Simulation summary

Q: What does DFT (PBE) give for orthorhombic PtBaK (Cmcm)?
A: The cell volume per atom is 42.0 Å^3/atom.

Q: What does r2SCAN+rVV10 give for Li8HgCd3Cl16 (C2/m)?
A: The mass per unit volume is 3.10 g/cm3 and the atomization energy per atom is 3.11 eV atom⁻¹.

Q: What does r2SCAN+rVV10 give for monoclinic Ba2GeS4 (P21/m)?
A: The formation energy from the elements is -1.74 eV atom⁻¹.

Task: estimate the DFT (PBEsol) result for In4P3As on InAs at +0.5% strain, cation first.
Answer: strain magnitude in the barrier 3.16 %

Q: What does r2SCAN meta-GGA give for SiC: 4H-SiC with 3 O added and 1 C removed, in charge state +2, structure 026ef9?
A: The total energy change from the initial state is -2.60 eV.

Q: What does PBEsol give for Si: silicon with 1 B added and 2 Si removed, structure 695d42?
A: The total energy change from the initial state is -2.87 eV.

Task: estimate the r2SCAN meta-GGA result for hexagonal Cu2Ba (P6/mmm).
Answer: mass per unit volume 5.96 g/cm3, decomposition energy ΔEd (compound minus competing phases) 39 meV atom⁻¹, atomization energy per atom 3.26 eV atom⁻¹ and DOS(EF) 0.44 per eV per atom

Q: What does RPBE give for the (0001) surface of In2Hf4N3 (P-3m1)?
A: The RPBE energy barrier for dissociative chemisorption of H2(g) is 1.03 eV, the RPBE transition-state energy for H2 dissociation is 1.03 eV and the final-state energy EFS for H2 dissociation (adjacent fragments, RPBE) is 0.41 eV.